DFT results

LDA predicts that the (11-20) surface plane of hexagonal Ir3Zn intermetallic [P-6m2] (film thickness 6.8 Å) (remark: doubtful: it includes the strain energy of another functional's geometry) has a surface energy of 3.48 J/m².
HSE06 predicts that a neutral platinum-on-magnesium antisite defect (site 2 of 3) in orthorhombic Mg5Pt6Al intermetallic [Immm] (24 atoms per supercell, pure elements as reference) (remark: doubtful: it includes the strain energy of another functional's geometry) has a defect formation energy of 1.37 eV.
PBEsol predicts that the (100) surface plane of tetragonal Ti4Co intermetallic [I4/m] (film thickness 3.5 Å) has a density of states within about 0.2 eV of the Fermi level of 1.268 states/eV per atom.
r2SCAN predicts that a neutral Fe-on-Rh antisite in CrFe4Rh [F-43m] (24-atom cell) has a density of states within about 0.4 eV of the Fermi level of 0.811 states/eV per atom, a spin polarisation near the Fermi level of 30.63 %, a net spin moment of the cell of 60.16 μB and a largest spin moment on one atom of 3.130 μB.
HSE06 gives HgP2 [Pna21] a calculated widest gap near the Fermi level of 1.936 eV and a calculated gap between filled and empty levels of 1.936 eV.
HSE06 gives Mg substituting for Ag in Pt6AgIn [P4/mmm] (1 in 4) a substitution energy of -2.67 eV.
HSE06 gives trigonal CoNi6Ge4 (cobalt nickel germanide) [P3m1] a density of states within about 0.4 eV of the Fermi level of 0.359 states/eV per atom.
TM gives Pt2CuGa [I4/mmm] a density of states within about 0.4 eV of the Fermi level of 0.267 states/eV per atom.
MACE-MPA-0 (machine-learned potential) predicts that orthorhombic HfTiPd4 intermetallic [Cmmm] has a shear modulus (Hill average) of 40.76 GPa, a Young's modulus (Hill average) of 111.9 GPa, a highest zone-centre vibration of the computed cell of 190.5 cm⁻¹, an energy of mixing from TiPd2 and HfPd2 in the I4/mmm structure of 10.22 meV/atom, a Poisson's ratio (Hill average) of 0.373 and a longitudinal speed of sound in a polycrystal of 4.286 km/s.
r2SCAN predicts that a neutral oxygen interstitial defect in monoclinic Sn5STe4 [C2/m] (30 atoms per supercell, pure elements as reference) (remark: doubtful: the cells may differ in a second way, such as a distortion that only some of them made, so their differences needn't come from the stated change) has a defect formation energy of -1.12 eV.
HSE06 gives a 2D sheet of Hf2SSe3 an electron affinity of 4.83 eV.
HSE06 gives a (010) film of BaRh2In5 (about 8 Å thick (on the ordered crystal's own axes), with Ga for the outermost In) a density of states within about 0.2 eV of the Fermi level of 0.425 states/eV per atom.
r2SCAN gives the (101) surface plane of tetragonal Rb2TeCl6 [I4/m] (film thickness 5.9 Å) an ionization potential of 6.31 eV.
HSE06 predicts that zirconium at the tantalum position in monoclinic Ta2Nb4Si5 (tantalum niobium silicide) [C2/c] (1 out of 8) has a density of states within about 0.4 eV of the Fermi level of 0.389 states/eV per atom.
HSEsol gives the (110) surface plane of tetragonal Ir2CoZn intermetallic [P4mm] (film thickness 7.6 Å) (remark: doubtful) a work function of 4.96 eV.
optB86b-vdW gives the (100) surface of ScRu2P2 [I4/mmm] (4.0 Å film) a work function of 4.82 eV.
HSE06 gives tetragonal Cd2Hg2ZnSe5 (cadmium mercury zinc selenide) [I-4m2] a lattice constant a of 4.282 Å, a lattice constant c of 30.48 Å, a density of 6.455 g/cm³, a mean distance to the nearest neighbour of 2.613 Å and a shortest distance between two atoms of 2.511 Å.
HSE12+SOC gives tetragonal TiWCr2N2 (titanium tungsten chromium nitride) [P4mm] a calculated band gap of 0.00 eV.
HSE06 gives a neutral niobium-on-titanium antisite defect (site 4 of 5) in trigonal NbTi5C2N4 [P3m1] (48 atoms per supercell, pure elements as reference) (remark: doubtful: it includes the strain energy of another functional's geometry) a defect formation energy of 1.28 eV.
HSE06 predicts that the (010) surface plane of monoclinic AlGa2BAs4 [Cm] (film thickness 9.6 Å) has a calculated smallest direct gap of 1.528 eV.
TM predicts that a neutral Nb vacancy in Ta4Nb [I4/m] (25-atom cell) has a density of states within about 0.4 eV of the Fermi level of 1.277 states/eV per atom.
HSE12s gives the (110) surface plane of tetragonal ScZrP2 (scandium zirconium phosphide) [P4/mmm] (film thickness 10.5 Å) a density of states within about 0.2 eV of the Fermi level of 0.224 states/eV per atom.
HSE06+D3(BJ) gives a neutral sulfur-site vacancy (next to 2 Hf and 1 Zr) in triclinic Hf2Zr2SnS10 (hafnium zirconium tin sulfide) [P-1] (30 atoms per supercell, pure elements as reference) (remark: doubtful: it includes the strain energy of another functional's geometry) a defect formation energy of 4.05 eV.
HISS gives a thin (100)-oriented layer of YZnSn2 intermetallic (around 9 angstroms thick, outermost tin swapped out for indium) a calculated band gap of 0.00 eV.
PBEsol predicts that Pt substituting for Ni in a sheet of Sn2NiF6 (1 in 4) has a net spin moment of the cell of 8 μB and a largest spin moment on one atom of 1.661 μB.
vdW-DF3-opt2 gives the (100) surface plane of tetragonal GaAl4As5 (gallium aluminum arsenide) [I-4m2] (film thickness 6.0 Å) a calculated smallest direct gap of 0.613 eV.
r2SCAN+rVV10 gives the (100) surface plane of tetragonal Mn4RhCo3 intermetallic [I4/mmm] (film thickness 6.1 Å) a calculated band gap of 0.00 eV.
PBEsol gives VNi12Sb3 [P4/mmm] an energy of formation of -0.18 eV per atom.
PBEsol+DMFT gives S substituting for Si (11-fold site) in Fe3Al2Si3 [P-1] (1 in 12) a largest lasting moment of a d shell in the paramagnet of 0.362 μB and a largest instantaneous moment of a d shell of 1.640 μB.
LDA gives scandium at the calcium position in hexagonal Na3Ca3AlSb4 (sodium calcium aluminum antimonide) [P63mc] (1 out of 12) (remark: doubtful) a net spin moment of the cell of 0.499 μB and a largest spin moment on one atom of 0.192 μB.
LDA gives monoclinic Sn4GeS4Se6 [Cm] a hole mass (harmonic mean over directions) of 0.489 m_e.
HSE06 gives orthorhombic MoNiP (molybdenum nickel phosphide) [Pnma] a density of states within about 0.4 eV of the Fermi level of 0.467 states/eV per atom.